DFT results

HSE06 run on O_i near the SiO2/4H-SiC(0001) and (000-1) interfaces (structure model 3), 1.0 Å past interface 1 into amorphous SiO2 on the 4H-SiC(0001) Si face, bonds to 2 Si when charged 0, to 2 Si when charged -2 (remark: one site in one model; one charge is only metastable; its rebonding leaves an atom further out short of a bond; the defect moves or rebonds away from this site; this method missed its lab check) finished: 0/-1 CTL referenced to the 4H-SiC VBM = 4.32 eV, thermodynamic charge-transition level ε(0/-1) below the conduction-band minimum of 4H-SiC = -1.18 eV, (0/-1) charge transition level above the VBM of amorphous SiO2 = 6.87 eV, trap level (0/-1) below EC of a-SiO2 = 0.60 eV